Simulation summary

Nb2Se9 (No. 2); HSE06 + spin-orbit coupling; undoped conductivity over relaxation time (900 K): 0.0013 ×10¹⁸ per Ω m s